MnP-structured NiSi(010) with a thin TiN capping layer made by melt-quenching (44 atoms/nm² layer, averaged over 2 samples, 114 Å² surface cell) was studied in PBEsol + Boltzmann transport (remark: the same calculation in r2SCAN missed its lab check on pure metals; a learned potential made the layer; so thin a layer can crystallize, which makes the result depend on the cell; a lower electronic state was found but not used), where its diffuse scattering fraction 1 - p (0 for specular scattering) equals 0.915, its direction-averaged (ρ − ρ_bulk)·d per surface of a thick film equals 19.90 μΩ cm nm, its resistivity size-effect coefficient per surface, Δρ × t, thick-film limit, transport along [100] equals 15.44 μΩ cm nm and its resistivity size-effect coefficient per surface, Δρ × t, thick-film limit, transport along [001] equals 24.36 μΩ cm nm. Within PBEsol, substitutional S on the P site in zinc blende boron monophosphide [F4̄3m] (q = +1) is found to have an onsite force constant Φii of the sulfur atom along any direction of 17.9 eV/Å².